Simulation summary

* bare silicon (001) surface with a 2×1 reconstruction, band of the symmetric Si-C stretch of C bonded to four Si (mixed with the motion of the slab's own bonds; skeletal bend at C bonded to four Si; one mode per cell) at the reacting site after the step SiH2Cl2(g) → SiHCl2* + H* (at the two atoms of one dimer (bare Si and bare C)), 2.4 nm² per periodic cell: GGA-PBEsol (remark: the product may have lower forms) harm. freq. 576 1/cm
* polar orthorhombic hafnium oxide (Pca21), complex of silicon on the hafnium site and nitrogen on the oxygen site (Si_Hf–N_O), charge -1, at a 4-fold site of O, C1 symmetry, local vibrational mode: the 2nd highest of 3, mainly a stretch of O-Si: HSE06 at r²SCAN's lattice (remark: its lab check passed, but had no case like this; the structure may be metastable in r2SCAN) harm. freq. 856 1/cm
* hydroxylated α-Al2O3(0001) with a bridging OH density of 15.3 nm⁻², band of the Hf-O stretch of O bonded to two Al and Hf (mixed with the Al-O stretch of O bonded to two Al and Hf; one mode per cell) at the reacting site after the step O-HfCl3* + H2O → O-HfCl2(OH)* + HCl (earlier: HfCl4 binds at O-H and loses Cl as HCl), 1.4 nm² per periodic cell: GGA-PBEsol (remark: such values missed their lab check in r2SCAN+rVV10; the product may have lower forms) harm. freq. 754 1/cm
* 2H-MoS2 (P63/mmc), N on S's site next to Se on S's site, 2H polytype, at the measured lattice, charge 0, C1 symmetry, local vibrational mode: the 2nd highest of 4: HSE harm. freq. 566 1/cm
* wurtzite GaN (P63mc), B on Ga's site next to B on Ga's site, charge +1, C1 symmetry, local vibrational mode: the 3rd highest of 13 found about its light atoms, mostly of atoms other than the defect's B and B: HSE06 at r²SCAN's lattice (remark: further local modes may be missing) harm. freq. 825 1/cm
* 3C-silicon carbide (F-43m), complex of hydrogen in an interstitial position and phosphorus on the silicon site (H_i–P_Si), 3C polytype, charge 0, C3v symmetry, local vibrational mode: the 3rd highest of 4 found about its light atoms, mostly of atoms other than the defect's H and P, 2-fold degenerate, in a phonon gap: HSE06 at r²SCAN's lattice (remark: its lab check passed, but had no case like this; the defect has a further local mode, which wasn't calculated) harm. freq. 724 1/cm
* α-cristobalite SiO2(101) with a single-silanol density of 4.9 nm⁻², band of the Hf-N stretch of N bonded to two C and Hf (mixed with the rock of CH3 bonded to N; symmetric N-C stretch of CH3 bonded to N; the higher in wavenumber of 2 such; 2 modes per cell) at the reacting site after the step Al-O-H* + Hf(NMe2)4 → Al-O-Hf(NMe2)3* + HNMe2 (earlier: AlMe3 monomer binds at O-H and loses Me as CH4, then H2O replaces the grafted group's Me with OH, releasing CH4 (twice)), 1.6 nm² per periodic cell: r²SCAN+rVV10 (remark: such values missed their lab check in r2SCAN+rVV10; the product may have lower forms) intensity-weighted ⟨ν̃_harm⟩ 539 1/cm, harmonic wavenumber ν̃ of the deuterated analogue (D instead of H) 478 1/cm
* β-Si3N4(0001) with 6.0 NH2/nm² and 6.0 NH/nm², band of the symmetric N-H stretch of hydrogen-bonded NH2 bonded to Ru and Si (one mode per cell) at the reacting site after the step Ru(chd)(CO)3 → Ru(chd)(CO)2* + CO (chd = 1,3-cyclohexadiene), 1.5 nm² per periodic cell: GGA-PBEsol (remark: such values missed their lab check in r2SCAN+rVV10; the product may have lower forms) harm. freq. 3227 1/cm
* bare iridium (111) substrate, band of the antisymmetric C-H stretch of CH3 bonded to Ir (2 modes per cell) at the reacting site after the step Pt(MeCp)Me3 → Pt(MeCp)Me2* + Me*, 1.0 nm² per periodic cell: r²SCAN+rVV10 (remark: such values missed their lab check in r2SCAN+rVV10; other bonds also changed, which the equation doesn't show; the product may have lower forms) intensity-weighted ⟨ν̃_harm⟩ 3083 1/cm, ν_anh (Morse estimate) 2949 1/cm, harmonic wavenumber ν̃ of the deuterated analogue (D instead of H) 2284 1/cm
* amorphous InGaZnO4 with 6.9 OH per nm², band of the Ga-O stretch of OH bonded to Ga (one mode per cell) at the reacting site before the step O-H* + O-SiH2(NHtBu)* → (O)2SiH2* + tBuNH2 (earlier: SiH2(NHtBu)2 binds at O-H and loses NHtBu as tBuNH2), 1.2 nm² cell: GGA-PBEsol (remark: such values missed their lab check in r2SCAN+rVV10; one small patch, and a learned potential made the glass) harm. freq. 593 1/cm
* uncovered wz-ZnO(10-10) slab, band of the symmetric Hf-O stretch of O bonded to Hf and three Zn (mixed with the Zn-O stretch of O bonded to Hf and three Zn; one mode per cell) at the reacting site after the step HfCl4 → HfCl3* + Cl*, 1.3 nm² per periodic cell: GGA-PBEsol (remark: such values missed their lab check in r2SCAN+rVV10; the product may have lower forms) harm. freq. 614 1/cm
* 3C-gallium phosphide, complex of hydrogen in an interstitial position and silicon on the gallium site (H_i–Si_Ga), charge 0, C3v symmetry, local vibrational mode: the 4th highest of 4, mostly of atoms other than the defect's H and Si, in a phonon gap: r²SCAN (remark: its lab check passed, but had no case like this) harm. freq. 283 1/cm
* bare Ru(0001), band of the C-H stretch of CH3 bonded to N (the lower in wavenumber of 2 such; 2 modes per cell) at the reacting site before the step NMe2* → MeN=CH2* + H* (earlier: NMe2 is adsorbed alone), 1.0 nm² cell: GGA-PBEsol (remark: such values missed their lab check in r2SCAN+rVV10) intensity-weighted ⟨ν̃_harm⟩ 2640 1/cm
* GaAs(110) with OH and H coadsorbed one per site on all first-layer Ga and As atoms respectively, band of the antisymmetric Si-C stretch of CH3 bonded to Si (mixed with the rock of CH3 bonded to Si; 2 modes per cell) at the reacting site after the step O-H* + SiMe3(NMe2) → O-SiMe3* + HNMe2, 1.4 nm² per periodic cell: rev-vdW-DF2 (remark: the product may have lower forms) intensity-weighted ⟨ν̃_harm⟩ 663 1/cm
* mixed adlayer of H2S, SH and H on sphalerite-structure ZnS(110), formed by adsorbing one molecule per top-layer Zn and dissociating a third of the molecules, band of the S-H stretch of weakly hydrogen-bonded SH2 bonded to Zn (the 4th highest in wavenumber of 4 such; one mode per cell), 1.2 nm² per periodic cell: rev-vdW-DF2 harm. freq. 2220 1/cm
* bixbyite indium oxide (Ia-3), complex of nitrogen on the oxygen site and aluminum on the indium site (N_O–Al_In), charge 0, C1 symmetry, local vibrational mode: the highest of 3: PBEsol at r²SCAN's lattice (remark: its lab check passed, but had no case like this; may lie within the host's longitudinal optical band) harm. freq. 614 1/cm